ferroelectric orthorhombic hafnium dioxide, Sc_Hf-Si_Hf, charge -2, spin 1/2, about C1 symmetry, nucleus: O with 1 Si at 1.70 Å and 2 Hf at 2.09 to 2.24 Å, 1.7 Å from the atom with the most spin | r2SCAN on HSE06 geometries (remark: the electron may be partly the host's own) | spin-up minus spin-down electron count in the atom's Voronoi cell 0.038 electrons